Computed values

Q: What does r2SCAN give for Hf3Zr3Al6C10 in P3m1 (at 10 GPa)?
A: The D(E) averaged from about 0.4 eV below to about 0.4 eV above EF is 0.079 states/eV per atom.

Q: What does PET-MAD-S 1.6 (machine-learned potential) give for Mo2WS9 in P-3m1?
A: The elastic modulus C44 is 60.79 GPa.

Q: What does B3LYP give for Ca3AsSb in #25 (+2% biaxial strain in the (001) plane, other dimensions held)?
A: The theoretical direct band gap is 1.756 eV.

Measurements on SrTiO3 (perovskite, Pm-3m) find a band gap of 3.3 eV.
Q: What does LDA give for strontium titanate in #99 (remark: doubtful: the cell may not be fully relaxed)?
A: The theoretical VBM–CBM gap is 1.8 eV.

Q: What does PBEsol give for HfWV2O8 in #47 (remark: doubtful)?
A: The max. atomic spin moment ms is 1.337 Bohr magnetons.

In the lab, unstrained ScN (Fm-3m) shows a band gap of 0.9 eV.
Task: estimate the SCAN result for rock-salt scandium nitride (+1.2% uniaxial strain along [110]).
Answer: theoretical VBM–CBM gap 0.3 eV

Task: estimate the LDA result for LiMn2S4 in I41/amd (on the lattice of LiMn2Se4).
Answer: net magnetization 1.0 μB per atom

Q: What does r2SCAN give for NbW2Mo2 in #8 (+1.2% biaxial strain in the (001) plane)?
A: The a is 13.28 Å, the b-axis lattice constant is 4.562 Å, the lattice constant c is 2.730 Å, the ρ is 13.23 g cm⁻³, the average nearest-neighbor distance is 2.730 Å and the shortest Nb–X distance (X in the first shell) is 2.730 Å.